Mg2PdH4 (space group I4/mmm)
functional: MACE-MPA-0 (machine-learned potential)
VRH shear modulus G: 36.61 GPa
E_Hill: 93.93 GPa
elastic constant C11: 121.5 GPa
elastic constant C12: 58.21 GPa
elastic constant C13: 30.28 GPa
elastic constant C33: 170.0 GPa

monoclinic CdCu2SSe3Sn (space group Cm, no. 8)
functional: PET-OMAD-S (machine-learned potential)
VRH shear modulus G: 20.44 GPa
E_Hill: 55.29 GPa
highest zone-center phonon frequency of the computed cell: 303.0 cm⁻¹
Poisson's ratio (Voigt–Reuss–Hill average): 0.352
longitudinal sound velocity vl (polycrystalline): 3.989 km/s
vt (polycrystal): 1.905 km/s

tetragonal Cr8NbTa3 (space group P-4m2, no. 115)
functional: PET-OMat-S (machine-learned potential)
VRH shear modulus G: 70.89 GPa
E_Hill: 193.2 GPa
highest zone-center phonon frequency of the computed cell: 400.8 cm⁻¹
E_mix (ref. TaCr2 and NbCr2, both Fd-3m): -0.858 meV/atom
Poisson's ratio (Voigt–Reuss–Hill average): 0.363
longitudinal sound velocity vl (polycrystalline): 5.602 km/s

trigonal Cu3KSe2 (space group P-3m1, no. 164)
functional: PET-OMAD-S (machine-learned potential)
VRH shear modulus G: 8.95 GPa
E_Hill: 22.65 GPa
elastic constant C11: 44.09 GPa
elastic constant C12: 15.72 GPa
elastic constant C13: 12.56 GPa
elastic constant C33: 12.07 GPa

tetragonal In2NaRbSi2 (space group P4mm, no. 99)
functional: PET-OMat-S (machine-learned potential)
VRH shear modulus G: 9.72 GPa
E_Hill: 25.37 GPa
elastic constant C11: 48.73 GPa
elastic constant C12: 21.41 GPa
elastic constant C13: 12.45 GPa
elastic constant C33: 23.12 GPa

K2ScTlI6 (space group R3)
functional: PET-OMAD-S (machine-learned potential)
VRH shear modulus G: 3.88 GPa
E_Hill: 10.51 GPa
elastic constant C11: 20.89 GPa
elastic constant C12: 12.67 GPa
elastic constant C13: 10.74 GPa
elastic constant C33: 10.60 GPa

triclinic AgB2CuSe4 (space group P-1, no. 2)
functional: PET-OMat-S (machine-learned potential)
VRH shear modulus G: 16.21 GPa
E_Hill: 40.83 GPa
highest zone-center phonon frequency of the computed cell: 966.1 cm⁻¹
Poisson's ratio (Voigt–Reuss–Hill average): 0.260
longitudinal sound velocity vl (polycrystalline): 3.105 km/s
vt (polycrystal): 1.769 km/s

monoclinic Li2Sn3Ti6Zn (space group C2/m, no. 12)
functional: PET-OMat-S (machine-learned potential)
VRH shear modulus G: 49.68 GPa
E_Hill: 126.0 GPa
highest zone-center phonon frequency of the computed cell: 404.6 cm⁻¹
E_mix (ref. Ti2ZnSn and Ti2LiSn, both P4/mmm): -5.434 meV/atom
Poisson's ratio (Voigt–Reuss–Hill average): 0.269
longitudinal sound velocity vl (polycrystalline): 5.229 km/s